Computed values

Compound & Symmetry & Theory & Spin magnetization [T] \\
\hline
Co2 Fe1 Ti1 & P4/mmm, No. 123 & r²SCAN + spin-orbit coupling & 1.32 \\